Computed values

r2SCAN meta-GGA predicts that the (001) surface of B-containing Si at −2.3% strain and a relative Sb chemical potential of −0.96 eV has a clearing threshold in Δμ of -1.01 eV, an absolute chemical potential offset from the nearest phase boundary of 0.050 eV and an E_segr of -0.169 eV.